gaseous Rh(CO)(NH3), name: ammine(carbonyl)rhodium by ωB97X-D3(BJ) => net Hirshfeld charge on the Rh atom -0.04 e, CO ligand charge (Hirshfeld) -0.18 e, Hirshfeld charge on the NH3 ligand 0.21 e, Hirshfeld spin population on the Rh atom 1.03, Hirshfeld spin population of the CO ligand -0.04, NH3 Hirshfeld spin population 0.00
MnP-type nickel monosilicide (space group Pnma), hydrogen interstitial, in the lowest form on its migration path by DFT-r2SCAN (remark: not checked against measurements) => Ω_rel 3.1 Å3
amorphous 1:2:1 indium-gallium-zinc oxide, Ga atom (bonded to 6 O; 3.81 Å from the defect) at an O vacancy holding one H (charge -1; as H on metal; the missing O was bonded to 3 Ga; nearest metals Ga at 1.4 Å, Zn at 2.0 Å, Ga at 2.3 Å, Zn at 3.0 Å and Ga at 3.2 Å) by LAK on r²SCAN geometries (remark: such values missed their lab check; a learned potential made the glass; metals trap two of the electrons, and in HSE06 such forms are almost never as stable as charge +1) => ⁷¹Ga quadrupolar coupling constant C_Q 18.5 MHz
low-density amorphous InGaZnO₄ (5.53 g/cm³), O atom (bonded to 3 In, 1 Ga and 1 Zn; to 2 In, 1 Ga and 1 Zn without the defect; 3.81 Å from the defect) at interstitial H (charge +1; as a hydroxyl; nearest metals Zn at 2.3 Å, Ga at 2.5 Å, In at 2.6 Å, Zn at 2.8 Å and In at 2.9 Å) by DFT-r2SCAN (remark: such values missed their lab check; a learned potential made the glass) => oxygen-17 quadrupolar coupling C_Q -1.92 MHz, asymmetry parameter of the nuclear quadrupole interaction 0.70
the aqueous cleavage of the Si-O bond of Si(OH)3-OPO(OH)2 (a cluster model of phosphosilicate glass) by water (helped by H3PO4), 3 further explicit waters, etchant at 1 mol/L, associative path by ωB97M-V/SMD//B3LYP-D4 (remark: this method missed its lab check) => Gibbs free energy of the reactant complex relative to the separated reactants at 25 °C -7.8 kJ/mol, Gibbs free energy of the first transition state (Si-O bond formation) relative to the separated reactants at 25 °C 31.7 kJ/mol, free energy of intermediate 1 (adduct) at 25 °C with respect to the separated reactants 20.1 kJ/mol, ΔG(IM2) relative to isolated reactants (adduct, T = 25 °C) 32.5 kJ/mol, G_rel of the 3rd TS (Si-O bond-breaking step, T = 25 °C, zero at isolated reactants) 32.9 kJ/mol, Gibbs free energy of the product complex relative to the separated reactants at 25 °C 5.1 kJ/mol
α-In₂Se₃-type Ga₂Se₃ monolayer, at -1% biaxial strain, in a form with sixfold metals and the middle anion moved along a lattice vector, on the polar form's lattice by DFT (LDA) (remark: not checked against measurements; the gap closes away from the polar form, so it's sensitive to the k-mesh) => energy relative to the polar phase 99.81 meV per 5-atom cell
clean (111) surface of aluminum, intact adsorbed HfCl4, coverage 0.91 per nm² by r²SCAN on r²SCAN+rVV10 geometries => Φ (with adsorbate) 4.95 eV
amorphous HfO₂ surface with an OH density of 6.7 nm⁻², reaction [C2H2N3]* + Hf(NMe2)4 → NMe2* + [C2H2N3]Hf(NMe2)3* (Hf(NMe2)4 = tetrakis(dimethylamido)hafnium) at a full inhibitor layer of 1,2,4-triazole (bound by triazole + OH* → C2H2N3* + H2O; 4.2 per nm²), less one molecule per cell,, 1.19 nm² cell by HSE06-D3(BJ)//r²SCAN+rVV10 (remark: not checked against measurements; one patch of a glass that a learned potential made) => ΔE, separated reactants → adsorbed products -1.04 eV